According to HSE06-D3(BJ)//r2SCAN+rVV10, the reaction SiMe3(NMe2) → SiMe3* + NMe2* (dissociative adsorption) on bare Si(100), with buckled dimers (p(2×2)) (1.18 nm² cell) (remark: not checked against measurements) has an adsorption energy before reaction (negative if bound) of -1.87 eV and a reaction energy with the separated reactants as the zero of energy, to the product of -2.73 eV.
According to r2SCAN+rVV10, the reaction Si-H* + MoO2Cl2 → Si-MoO2Cl* + HCl (ligand exchange on a hydrogen-ended surface) on (2×1)-reconstructed Si0.5Ge0.5(100) surface with each dimer atom capped by a single hydrogen atom (1.22 nm² surface cell) (remark: not checked against measurements; one random arrangement of the alloy) has an adsorption energy before reaction (negative if bound) of -0.46 eV, an energy of reaction between isolated reactants and isolated products of 0.62 eV, a pre-desorption reaction energy, from separated reactants to adsorbed products of 0.29 eV and a desorption energy E_des (gaseous product) of 0.33 eV.
According to rev-vdW-DF2//r2SCAN+rVV10, the etch step (*Ge)2(*GeH)GeH + HCl(g) → (*Ge)(*GeH)GeHCl + *GeH (HCl breaking the Ge-Ge back bond) on Ge(100)-(2×1), with one H on each dimer atom (1.28 nm² cell) (remark: not checked against measurements) has a reactant adsorption energy (negative if bound) of -0.20 eV and a product energy minus the sum of the isolated reactant energies of 0.16 eV.
At the HSE06-D3(BJ)//r2SCAN+rVV10 level, the etch step (*O)3Si(CH3) + HCl(g) → (*O)2SiCl(CH3) + *OH (HCl breaking the Si-O back bond) on single-silanol-terminated (101) surface of α-cristobalite SiO2 with a hydroxyl density of 4.9 nm⁻² (1.63 nm² surface cell) (remark: not checked against measurements) shows a reactant adsorption energy (negative if bound) of -0.47 eV, a product energy minus the sum of the isolated reactant energies of 0.16 eV and a reaction energy ΔE at the best site identified (product minus isolated reactants) of 0.07 eV.
At the rev-vdW-DF2//r2SCAN+rVV10 level, the reaction MoO2Cl2 → MoO2Cl* + Cl* (dissociative adsorption) on Ru(0001) surface, no adsorbates or surface termination groups (1.01 nm² surface cell) (remark: not checked against measurements) shows an adsorption energy before reaction (negative if bound) of -3.12 eV, a reaction energy with the separated reactants as the zero of energy, to the product of -3.06 eV and a ΔE_rxn from the separated reactants to the product, at the most favourable site found of -3.62 eV.
According to rev-vdW-DF2//r2SCAN+rVV10, the etch step CH2F2(g) → CH2F (on 1 N) + F (on 1 Ga) (CH2F2 breaking its C-F bond) on uncovered GaN (10-10) crystal face (0.99 nm² surface cell) (remark: not checked against measurements) has a reactant adsorption energy (negative if bound) of -0.53 eV and a product energy minus the sum of the isolated reactant energies of -2.46 eV.
At the ωB97M-V//r2SCAN+rVV10 level, the reaction H2S → SH* + H* (dissociative adsorption) on uncovered (0001) face of alpha-phase Al2O3 (1.37 nm² surface cell) (remark: not checked against measurements) shows an adsorption energy before reaction (negative if bound) of -0.93 eV, a reaction energy with the separated reactants as the zero of energy, to the product of -1.39 eV and a ΔE_rxn from the separated reactants to the product, at the most favourable site found of -1.57 eV.
According to HSE06-D3(BJ)//r2SCAN+rVV10, the etch step (*N)2(*NH)Si(NH2) + HF(g) → (*N)2SiF(NH2)···*NH2 (HF adding across the Si-N back bond (to *NH), with a neighbouring group of the surface as the proton's relay) on (0001) surface of β-Si3N4 with 6.0 NH2 nm⁻² and 6.0 NH nm⁻² (1.50 nm² surface cell) (remark: not checked against measurements) has an adsorption energy before reaction (negative if bound) of -0.72 eV and a reaction energy with the separated reactants as the zero of energy of 0.41 eV.
According to rev-vdW-DF2//r2SCAN+rVV10, the ligand transfer O* + SO2Cl2 → O-SO2Cl* + Cl*, which hands Cl to a top Hf atom (originally bonded to 6 O) on unmodified (-111) face of monoclinic-phase HfO2 (1.31 nm² surface cell) (remark: not checked against measurements) has an adsorption energy before reaction (negative if bound) of -0.67 eV.
At the ωB97M-V//r2SCAN+rVV10 level, the reaction PH3(g) → PH2* + H* (dissociative adsorption; PH2 goes to the Ga atom and H to the As atom) at a threefold atom at the trench's edge and the dimer atom that it bears (bare Ga and bare As) on clean GaAs(001)(2×4)-β2 (2.55 nm² surface cell) (remark: not checked against measurements) shows an adsorption energy before reaction (negative if bound) of -0.80 eV and a reaction energy with the separated reactants as the zero of energy, to the product of -0.83 eV.